Q: What does DFT-PBE give for NbTa3O10 (Amm2) (+1.6% biaxial strain in the (001) plane)?
A: The calculated band gap is 2.5 eV.